First-principles data

## 4H-SiC (space group P6₃mc) in which Sb replaces 2.78% of the C atoms (1.3×10²¹ cm⁻³), ordered array of neutral impurities on hexagonal (h) sites, 4 nearest-neighbor Si, pure host's r2SCAN lattice, local symmetry 3m, spin-orbit coupling neglected
HSE06 on r2SCAN geometries results
remark: not checked against measurements
computed undoped host band gap: 3.137 eV

## Ge-substituted SnO2 (P42/mnm, Sn-site dopant fraction x = 6.25%, N_Ge = 1.7×10²¹ cm⁻³), neutral dopants arranged periodically, fixed undoped r2SCAN cell, without spin-orbit interaction
r²SCAN results
remark: not checked against measurements
computed undoped host band gap: 1.787 eV
computed energy gap between the highest occupied and lowest unoccupied bands of the doped cell on the k-point mesh: 1.587 eV

## ZnO (P63mc) with In on 2.08% of the Zn sites (8.8×10²⁰ cm⁻³), periodic array of neutral dopants, at the undoped r2SCAN lattice, no spin-orbit coupling
r²SCAN results
remark: not checked against measurements
computed undoped host band gap: 1.232 eV

## 4H-SiC (P63mc) with Ga on 2.78% of the C sites (1.3×10²¹ cm⁻³), periodic array of neutral dopants, site beside 4 Si (hexagonal), at the undoped r2SCAN lattice, site symmetry 3m, no spin-orbit coupling
LAK on r2SCAN geometries results
remark: not checked against measurements
computed undoped host band gap: 3.008 eV

## 4H-SiC (space group P6₃mc) in which B replaces 6.25% of the C atoms (3.0×10²¹ cm⁻³), neutral impurity under periodic boundary conditions, cubic-like (k) site surrounded by 4 Si, site-symmetry group 3m, cell held at the undoped r2SCAN lattice, without spin-orbit coupling
r²SCAN results
remark: not checked against measurements
computed undoped host band gap: 2.605 eV

## rhombohedral InGaZnO4 (R3m) with Ti substituting for 25% of the Zn (3.1×10²¹ dopants per cm³), layered Ga/Zn ordering, periodically repeated neutral impurities, r2SCAN lattice of the pure host crystal, spin-orbit coupling not included
LAK on r2SCAN geometries results
remark: not checked against measurements
computed undoped host band gap: 1.981 eV

## 4H polytype of SiC (P6₃mc) in which germanium occupies 1.56% of the carbon sites (7.6×10²⁰ dopants per cm³), neutral impurity under periodic boundary conditions, cubic-like (k) site surrounded by 4 Si, site-symmetry group 3m, cell held at the undoped r2SCAN lattice, without spin-orbit coupling
LAK on r2SCAN geometries results
remark: not checked against measurements
computed undoped host band gap: 3.008 eV

## GaAs (space group F-43m) doped with 3.4×10²⁰ cm⁻³ Bi occupying 1.56% of the As sublattice, neutral dopants arranged periodically, fixed undoped r2SCAN cell, without spin-orbit interaction
TASK on r2SCAN geometries results
remark: not checked against measurements
computed undoped host band gap: 1.543 eV
computed energy gap between the highest occupied and lowest unoccupied bands of the doped cell on the k-point mesh: 1.490 eV

## crystalline germanium (Fd-3m) with 6.8×10²⁰ cm⁻³ of phosphorus impurities occupying 1.56% of the lattice sites, regularly spaced neutral dopants, constrained to the pristine r2SCAN cell, no SO coupling, CBM assigned to the L point
HSE06 on r2SCAN geometries results
remark: not checked against measurements; the band edge that is followed isn't the host's outermost in this method
computed undoped host band gap: 0.734 eV

## GaAs:C (F-43m, [C] = 1.4×10²¹ cm⁻³, 6.25% of the As sublattice), neutral dopants arranged periodically, fixed undoped r2SCAN cell, without spin-orbit interaction
LAK on r2SCAN geometries results
remark: not checked against measurements
computed undoped host band gap: 1.404 eV

## InAs:Tl (F-43m, [Tl] = 1.1×10²¹ cm⁻³, 6.25% of the In sublattice), neutral dopants in a periodic supercell, lattice constants fixed at the undoped r2SCAN+rVV10 values, without SOC
LAK on r2SCAN geometries results
remark: not checked against measurements
computed undoped host band gap: 0.589 eV
computed energy gap between the highest occupied and lowest unoccupied bands of the doped cell on the k-point mesh: 0.464 eV

## Ga-substituted 3C-SiC (F-43m) at a doping level of 1.5×10²¹ atoms/cm³ (3.12% of C lattice positions), neutral dopants arranged periodically, fixed undoped r2SCAN cell, without spin-orbit interaction
HSE06 on r2SCAN geometries results
remark: not checked against measurements
computed undoped host band gap: 2.223 eV

## InP:Ge (F-43m, [Ge] = 1.2×10²¹ cm⁻³, 6.25% of the In sublattice), neutral dopants in a periodic supercell, lattice constants fixed at the undoped r2SCAN+rVV10 values, without SOC
r²SCAN results
remark: not checked against measurements
computed undoped host band gap: 1.083 eV

## Bi-substituted 3C-SiC (F-43m) at a doping level of 1.8×10²¹ atoms/cm³ (3.7% of C lattice positions), neutral dopants arranged periodically, fixed undoped r2SCAN cell, without spin-orbit interaction
r²SCAN results
remark: not checked against measurements
computed undoped host band gap: 1.720 eV

## heavily doped β-Ga2O3 (C2/m) in which F occupies 1.11% of the O positions (N_F = 6.3×10²⁰ cm⁻³), periodic supercell, dopant charge state q = 0, site next to 3 Ga (1 on tetrahedral sites), undoped r2SCAN cell parameters, site point group m, SOC not included
TASK on r2SCAN geometries results
remark: not checked against measurements
computed undoped host band gap: 4.060 eV

## F-43m 3C-SiC with 1.56% As occupancy of the Si site (7.6×10²⁰ cm⁻³), neutral dopants arranged periodically, fixed undoped r2SCAN cell, without spin-orbit interaction
LAK on r2SCAN geometries results
remark: not checked against measurements
computed undoped host band gap: 2.134 eV